With r²SCAN+rVV10, we obtain for one H2 molecule on free-standing nanoporous graphene (one C6 ring removed, 6 pore-edge C atoms replaced by N) (remark: r2SCAN+rVV10 missed its lab check on the few such cases measured; the molecule can also react with the sheet) an energy relative to the free gas (at the transition state for passing through) of 0.105 eV, an adsorption energy (in its physisorption well, negative if bound) of -0.087 eV and a barrier to pass through the sheet from its physisorption well of 0.192 eV.

Calculations on one H2O molecule on suspended single-layer h-BN with a tetravacancy (one N plus its three neighbors) whose 6 edge atoms are substituted with O with RPBE-D3(0) on r²SCAN+rVV10 geometries (remark: r2SCAN+rVV10 missed its lab check on the few such cases measured; partly strain, at r2SCAN+rVV10's lattice constant) yield an energy relative to the free gas (at the transition state for passing through) of 0.72 eV and a barrier to pass through the sheet from its physisorption well of 1.10 eV.

Calculations on one Ne atom on free-standing monolayer h-BN with a triangular nine-atom hole (six B and three N) whose 9 rim atoms each carry one H with rev-vdW-DF2 on r²SCAN+rVV10 geometries (remark: r2SCAN+rVV10 missed its lab check on the few such cases measured; partly strain, at r2SCAN+rVV10's lattice constant; only a gas that has settled in a well meets a barrier) yield an energy relative to the free gas (at the transition state for passing through) of -0.008 eV.

With r²SCAN+rVV10, we obtain for one H2 molecule on free-standing monolayer 1H-MoS2 with two S vacancies, one in each face and as close as they can be (remark: r2SCAN+rVV10 missed its lab check on the few such cases measured; one such state, which may not be the lowest) an energy relative to the free gas (dissociated and chemisorbed) of -0.73 eV.

With r²SCAN+rVV10, we obtain for one molecule of H2 on a pristine free-standing double layer of hexagonal SiO2 (remark: r2SCAN+rVV10 missed its lab check on the few such cases measured) an energy relative to the free gas (at the transition state for passing through) of 0.164 eV, an adsorption energy (in its physisorption well, negative if bound) of -0.045 eV, an energy relative to the free gas (in its well within the opening) of -0.123 eV, a barrier to pass through the sheet from its physisorption well of 0.21 eV and a barrier from its well within the opening to the highest point of its way through of 0.287 eV.

With r²SCAN+rVV10, we obtain for one Ne atom on free-standing graphene with a 21.8° tilt boundary of pentagons and heptagons (remark: r2SCAN+rVV10 missed its lab check on the few such cases measured) an energy relative to the free gas (at the transition state for passing through) of 12.87 eV, an adsorption energy (in its physisorption well, negative if bound) of -0.062 eV and a barrier to pass through the sheet from its physisorption well of 12.93 eV.

With r²SCAN+rVV10, we obtain for a single xenon atom on a suspended graphene membrane with one six-membered ring removed and the 6 pore-rim atoms replaced by nitrogen (remark: r2SCAN+rVV10 missed its lab check on the few such cases measured) an energy relative to the free gas (at the transition state for passing through) of 2.10 eV, an adsorption energy (in its physisorption well, negative if bound) of -0.246 eV and a barrier to pass through the sheet from its physisorption well of 2.35 eV.